At the optB88-vdW//rev-vdW-DF2 level, CH$_{3}$CH$_{2}$I on Cp-precovered Mo(110) (2.3 Cp/nm²) (A = 1.75 nm²) (remark: the same calculation in rev-vdW-DF2 missed its lab check on clean surfaces; the clean surface's cell may differ in width) shows a change in adsorption energy from the clean surface (positive if weaker) of 0.05 eV.

According to rev-vdW-DF2, HCO adsorbed on the (0001) surface of ruthenium precovered with 1.3 cod per nm² (1.59 nm² cell, cod: 1,5-cyclooctadiene) (remark: this method missed its lab check on clean surfaces; an adsorbed state may be short-lived; the clean surface's cell may differ in width) has a change in adsorption energy from the clean surface (positive if weaker) of -0.01 eV.